Pt4Hf3S14 [R-3]; r²SCAN+rVV10; heat of formation: -1.00 eV atom⁻¹
Ba2La2TiTa2O12 [R-3]; DFT-r2SCAN; heat of formation: -3.48 eV atom⁻¹
RbBC4N4 [I4_1/a]; DFT-r2SCAN; heat of formation: -0.03 eV atom⁻¹
La2Cd17 [R-3m]; DFT-r2SCAN; heat of formation: -0.23 eV atom⁻¹